Calculated properties

At the r2SCAN+rVV10 level, antipolar orthorhombic (Pbca) HfO2 with Si on 6.25% of the cation sites (clamped to the polar phase's (001) plane at +3% biaxial strain, in its own lowest orientation, one quasi-random Hf30Si2O64 cell) shows an average Bader charge of Si of 3.26 e, an average Bader charge of Hf of 2.73 e and an average Bader charge of O of -1.38 e.